HSE06 run on alpha-MnSe (Fm-3m), (311) surface, ending in half a plane of Se over Mn, from the bulk band edges finished: electron affinity (EA) = 3.31 eV
HSE06 run on Cu₆Zn₃Sn₃Se₄S₈(201̄) surface (Cm, no. 8), outermost layer Cu₄Se₃S (out of Cu₆Se₄S₂), subsurface Zn₃Sn₃S₆, from the bulk band edges finished: electron affinity (EA) = 5.03 eV
HSE06 run on BaSn2S4 (Pnma), (100) surface, ending in SnS over 2 S, from the bulk band edges finished: electron affinity (EA) = 3.59 eV
HSE06 run on anti-Ruddlesden–Popper Ca₄As₂O(101) surface, outermost layer a half-occupied layer of CaO, subsurface Ca, from the bulk band edges finished: electron affinity (EA) = 1.04 eV
r2SCAN+U run on Sc₃MoO₇(110) surface (C222₁, no. 20), outermost layer O, subsurface 2 O, from the bulk band edges finished: electron affinity (EA) = 5.09 eV
r2SCAN run on Ba₃Ga₂N₄(001) surface (Pnna, no. 52), outermost layer 3 Ba, subsurface 2 N, from the bulk band edges finished: electron affinity (EA) = 0.03 eV
HSE06 run on AgInS2 (Pna21), (100) surface, ending in AgInS2 over AgInS2 and AgInS2, from the bulk band edges finished: electron affinity (EA) = 5.01 eV
r2SCAN run on ordered Sr₀.₅Ca₁.₅Sn(011) surface (Pmc2₁, no. 26), outermost layer SrSn, subsurface Ca, from the bulk band edges finished: electron affinity (EA) = 2.61 eV
r2SCAN run on sodium aluminum hydride(001) surface (I4₁/a, no. 88), outermost layer 2 H, subsurface NaAl, from the bulk band edges finished: electron affinity (EA) = 1.55 eV
HSE06 run on RuGa₃(100) surface (P4₂/mnm, no. 136), outermost layer RuGa₂, subsurface RuGa₂, from the bulk band edges finished: electron affinity (EA) = 3.80 eV
r2SCAN+rVV10 run on spinel CdSc₂Se₄(111) surface, outermost layer a half-occupied layer of Sc, subsurface Cd, from the bulk band edges finished: electron affinity (EA) = 4.21 eV
r2SCAN run on CuBS2 (I-42d), (103) surface, ending in S over B, from the bulk band edges finished: electron affinity (EA) = 4.19 eV
HSE06 run on Ba₂InAlO₅(0001) surface (P6₃/mmc, no. 194), outermost layer BaO, subsurface Al, from the bulk band edges finished: electron affinity (EA) = 1.98 eV
r2SCAN run on NaTbP₂S₆(011) surface (P1̄, no. 2), outermost layer S, subsurface Na, from the bulk band edges (remark: 4f levels left out) finished: electron affinity (EA) = 3.15 eV
r2SCAN run on CaZn₃F₈(010) surface (Cm, no. 8), outermost layer CaZn₃F₈, subsurface CaZn₃F₈, from the bulk band edges finished: electron affinity (EA) = 2.92 eV
r2SCAN run on AgCoS₂(011̄5) surface (R3̄m, no. 166), outermost layer a half-occupied layer of Ag, subsurface S, from the bulk band edges finished: electron affinity (EA) = 4.72 eV
HSE06 run on (H3O)2ZrF6 (C2/c), (001) surface, ending in H over F (out of HF), half a plane of O, H (out of HF) and H, from the bulk band edges finished: electron affinity (EA) = 2.12 eV
r2SCAN run on LaGaOS₂(011) surface (Pbcm, no. 57), outermost layer GaS, subsurface La, from the bulk band edges finished: electron affinity (EA) = 3.05 eV
r2SCAN run on cubic spinel zinc indate(111) surface, outermost layer a half-occupied layer of In, subsurface Zn, from the bulk band edges finished: electron affinity (EA) = 3.91 eV
r2SCAN run on La3BeAlS7 (P63), (10-10) surface, ending in half a plane of Al over S, from the bulk band edges finished: electron affinity (EA) = 2.90 eV
HSE06 run on CrVMoO₇(011) surface (P1̄, no. 2), outermost layer O, subsurface O, V and O, from the bulk band edges finished: electron affinity (EA) = 5.55 eV
HSE06 run on SrAu₂SiSe₄(001) surface (I222, no. 23), outermost layer 2 Se, subsurface SrAu₂Si, from the bulk band edges finished: electron affinity (EA) = 4.27 eV
r2SCAN+rVV10 run on In2SbP (I-42d), (101) surface, ending in half a plane of Sb over In, from the bulk band edges finished: electron affinity (EA) = 4.18 eV
r2SCAN run on SiO2 (Ibam), (011) surface, ending in O over Si, from the bulk band edges finished: electron affinity (EA) = 3.30 eV [measured: SiO2 (phase not stated): electron affinity 0.9 eV]
r2SCAN run on scheelite-type lanthanum arsenate(101) surface, outermost layer La, subsurface O, from the bulk band edges finished: electron affinity (EA) = 0.95 eV
HSE06 run on Ba₂BiSbO₆(101̄1) surface (R3̄, no. 148), outermost layer a half-occupied layer of Bi, subsurface O, from the bulk band edges finished: electron affinity (EA) = 0.92 eV
HSE06 run on cesium sulfamate(001) surface (P2₁/c, no. 14), outermost layer a half-occupied layer of H, subsurface HO, from the bulk band edges finished: electron affinity (EA) = -0.02 eV
r2SCAN+rVV10 run on r-BS (R-3m), (0001) surface, ending in S over B, from the bulk band edges finished: electron affinity (EA) = 3.01 eV
HSE06 run on CaCrF₅(112̄) surface (C2/c, no. 15), outermost layer F, subsurface F, F and Ca₂Cr₂F₄, from the bulk band edges finished: electron affinity (EA) = 3.39 eV
HSE06 run on MnGeO₄(110) surface (Cmmm, no. 65), outermost layer O, subsurface Ge, from the bulk band edges finished: electron affinity (EA) = 7.11 eV
HSE06 run on KBaAsO₄(100) surface (Pnma, no. 62), outermost layer K, subsurface O, 2 O, As and BaO, from the bulk band edges finished: electron affinity (EA) = 1.08 eV
HSE06 run on CoMoTeO₆(013) surface (P2₁2₁2, no. 18), outermost layer a half-occupied layer of O, subsurface a half-occupied layer of Te, O (out of CoO₂), a half-occupied layer of O, Mo, O, O, a half-occupied layer of O, CoO (out of CoO₂), a half-occupied layer of Te, CoO₂, a half-occupied layer of O and Mo, from the bulk band edges finished: electron affinity (EA) = 3.48 eV